DFT results

| Formula | Symmetry | Case | Theory | Remark | Result |
|---|---|---|---|---|---|
| tetragonal KGaSnS4 | I-4 | (001) plane strained biaxially by +1.5% | DFT (r2SCAN) | - | volume 28.8 Å³ per atom |
| monoclinic ZrSn2Se6 | C2/m | - | rev-vdW-DF2 | - | density of states within about 0.2 eV of the Fermi level 0.204 states/eV per atom |
| orthorhombic ordered Cs0.5Li0.5AuF4 | Imm2 | - | HISS+SOC | - | volume 18.5 Å³ per atom |
| InAl2 | I4/mmm | - | rMS-RPBEl | doubtful | mean Fermi velocity 11.62 10⁵ m/s |